First-principles data

perovskite SrTiO3 with 1 Na for Sr and 1 Ta for Ti in 8 formula units, one quasi-random cell, stress-free, space group Cm, pseudocubic axes a ≤ b ≤ c by PBEsol on r2SCAN+rVV10 geometries (remark: this method missed its lab check) => optical permittivity along a 5.97, optical permittivity along b 5.96, optical permittivity along c 5.96
CH3NCH2 adsorbed on Si-terminated MnP-structured RhSi(011) (b < a < c) precovered with 12.6 Si nm⁻², lateral cell area: 1.58 nm² by optB88-vdW//rev-vdW-DF2 (remark: the same calculation in rev-vdW-DF2 missed its lab check on clean surfaces; the surface itself rearranges; the search may have missed a lower arrangement of the layer) => adsorption energy (negative if bound) -2.14 eV, change in adsorption energy from the clean surface (positive if weaker) -0.64 eV
the aqueous cleavage of the Si-Si bond of SiH2(SiH3)-SiH3 (a cluster model of silicon) by HF2⁻, 6 further explicit waters, etchant at 1 mol/L, associative path by ωB97M-V/SMD//B3LYP-D4 (remark: this method missed its lab check; rough, as its top isn't a saddle) => gas-phase electronic part of the Gibbs energy barrier at 25 °C 66.7 kJ/mol, continuum solvation part of the Gibbs energy barrier at 25 °C 7.2 kJ/mol, zero-point part of the Gibbs energy barrier at 25 °C -6.7 kJ/mol, thermal enthalpy part of the Gibbs energy barrier at 25 °C 5.2 kJ/mol, entropic (-TΔS) part of the Gibbs energy barrier at 25 °C 39.1 kJ/mol
dimolybdenum carbide (Mo2C) [Pbcn, no. 60], interstitial sulfur (S_i), most stable site, S replaces C and kicks it off its lattice site, S bonded to 6 Mo, displaced C off-lattice by DFT (r2SCAN) => shortest S-Mo distance 2.28 Å, distance of S from the nearest ideal C site (a vacated one) 0.02 Å
clean amorphous Al2O3, surface Al atom (bonded to 3 O, and to Cl of the adsorbate; 0.2 Å below the adsorbate-free surface's top heavy atom) beside intact adsorbed AlCl3, coverage 0.90 × 10¹⁴ cm⁻² by PBEsol ΔSCF on r2SCAN+rVV10 geometries (remark: its lab check passed, but had no case like this; one small patch, and a learned potential made the glass; partly dissociated, with a bond stretched by over 18%; its calibration, in a metal, may not carry over; a bond of the surface opens) => core-level Al 2p3/2 binding energy (from the vacuum level of the adsorbate-free surface, calibrated to one measured line) 80.24 eV
β-ZrF4(100) with one ZrF4 adunit, reaction Zr* + 4 F* + N2H4(g) → ZrF4(N2H4)(g) at the added Zr atom (originally bonded to 6 F), A = 1.54 nm² per surface cell by r2SCAN+rVV10 (remark: not checked against measurements) => overall reaction energy per atom removed 0.92 eV
InGaZnO4 in the amorphous phase, Ga atom (bonded to 5 O; 3.29 Å from the defect) at an O vacancy (charge +2; the missing O was bonded to 2 In and 2 Ga; nearest metals In at 2.2 Å, Ga at 2.3 Å, Ga at 2.4 Å, In at 2.7 Å and Ga at 3.3 Å) by DFT (r2SCAN) (remark: such values missed their lab check; a learned potential made the glass) => quadrupole coupling C_Q of ⁷¹Ga 15.1 MHz, field-gradient asymmetry η 0.33
hydroxylated monoclinic HfO2(-111), with 2.3 terminal OH and 2.3 bridging OH per nm², reaction O-H* + NbCl5 → O-NbCl4* + HCl (first ligand exchange), lateral cell size 1.31 nm² by r2SCAN+rVV10 (remark: not checked against measurements; a surface atom is also pulled from its site; other bonds change too) => reaction energy (from the separated reactants to the separated products) -1.62 eV, desorption energy of the gaseous product 0.70 eV
amorphous In-Ga-Zn-O (In:Ga:Zn = 5:1:3), Zn atom (bonded to 5 O; 2.50 Å from the defect) at interstitial H (charge -1; as a hydroxyl; nearest metals In at 2.5 Å, In at 2.5 Å, Zn at 2.5 Å, In at 2.6 Å and In at 2.7 Å) by HSE06 on r2SCAN geometries (remark: such values missed their lab check; a learned potential made the glass; it may ionize in a larger cell; metals trap two of the electrons, and in HSE06 such forms are almost never as stable as charge +1; includes a lasting rearrangement of the glass) => quadrupole coupling C_Q of ⁶⁷Zn -26.3 MHz
alpha-cristobalite SiO2 (101) surface carrying 4.9 × 10¹⁴ single silanols/cm², band of the Si-O stretch of OH bonded to Si (mixed with the bend of OH bonded to Si; the lower in wavenumber of 2 such; one mode per cell) at the reacting site after the step Hf-O-H* + SiH3(NiPr2) → Hf-O-SiH3* + HNiPr2 (earlier: HfCl4 binds at O-H and loses Cl as HCl, then H2O replaces the grafted group's Cl with OH, releasing HCl (three times)), A_cell = 1.6 nm² by DFT (PBEsol) (remark: such values missed their lab check in r2SCAN+rVV10; the product may have lower forms) => harmonic wavenumber 938 cm-1
zircon-type ZrSiO4, strontium replacing zirconium (Sr_Zr), atoms exchanged with reservoirs of the pure elements by rev-vdW-DF2 with HSE06 band edges (remark: not checked against measurements) => formation energy with Fermi level in mid gap 4.36 eV, most stable charge with Fermi level in mid gap -2 e
oxygen vacancy near the HfSiO4/Si(001) interface, at 1.2 Å from interface 2 into a-HfSiO4 (bottom Si(001) face / a-HfSiO4), site bonded to 1 Hf plus 1 Si by DFT (r2SCAN) (remark: one site in one model; not converged with the cell's size; a lower structure may be missing; the same calculation in HSE06 missed its lab check) => effective correlation energy U (charge +1) -0.27 eV